formula	symmetry	case	theory	strain normal to the (0001) plane [%]
LiNa₂SbO₄	P-6m2	(0001)-plane biaxial strain: +1%	DFT (PBEsol)	-0.888
TiZrN₂	P3m1	(0001)-plane biaxial strain: +1%	DFT (LDA)	-0.879